{"formula": "clean W(110) surface", "case": "reaction MoCl5 → MoCl5* (between the inhibitors) at a full inhibitor layer of 1-octanethiol (bound by OctSH → C8H17S* + ½ H2; 6.1 per nm²), less one molecule per cell,, slab cell with a surface area of 1.48 nm²", "xc": "optB88-vdW//r²SCAN+rVV10", "remark": "not checked against measurements; the inhibitors move aside, over an unknown barrier; the top may be a constrained point on the way into the layer", "transition-state energy (relative to the separated reactants) [eV]": -0.55}
{"formula": "TiN (100), bare", "case": "reaction Mn(EtCp)2 → Mn(EtCp)* + EtCp* (Mn(EtCp)2 = bis(ethylcyclopentadienyl)manganese), slab cell with a surface area of 1.16 nm²", "xc": "rev-vdW-DF2//r²SCAN+rVV10", "remark": "r2SCAN+rVV10 missed its lab check on barriers; a higher saddle may lie on the way; a lower path may exist; a structure isn't fully relaxed; crowded by its periodic images; the gas's spin state is unsure", "transition-state energy (relative to the separated reactants) [eV]": -1.85}
{"formula": "a-SiO2 with an OH site density of 4.1 sites/nm²", "case": "reaction O-H* + MoCl5 → O-MoCl4* + HCl at a full inhibitor layer of (dimethylamino)dimethyl(octyl)silane (bound by SiMe2(nOct)(NMe2) + H* → SiC10H23* + C2H7N; 2.8 per nm²), slab cell with a surface area of 1.45 nm²", "xc": "optB88-vdW//r²SCAN+rVV10", "remark": "not checked against measurements; a higher saddle may lie on the way; an unconfirmed saddle; one patch of a glass that a learned potential made; the slab has a lower form", "transition-state energy (relative to the separated reactants) [eV]": 2.46, "activation barrier (from the adsorbed state) [eV]": 3.60, "shift of the transition-state energy by the inhibitor (inhibited less uninhibited surface, each at its best site) [eV]": 3.08}
{"formula": "Ru(0001) + (2×2)-O_hcp at θ = 1/4", "case": "reaction [C4H9S]* + Ru(EtCp)2 → EtCp* + [C4H9S]Ru(EtCp) (Ru(EtCp)2 = bis(ethylcyclopentadienyl)ruthenium) at a full inhibitor layer of butanethiol (bound by BuSH → C4H9S* + ½ H2; 5.7 per nm²), less one molecule per cell,, slab cell with a surface area of 1.76 nm²", "xc": "optB88-vdW//r²SCAN+rVV10", "remark": "not checked against measurements; an inhibitor lifts off the surface, over an unknown barrier; from a constrained structure, not a true saddle; the reference layer relaxed to a lower form", "transition-state energy (relative to the separated reactants) [eV]": 4.22, "activation barrier (from the adsorbed state) [eV]": 5.04}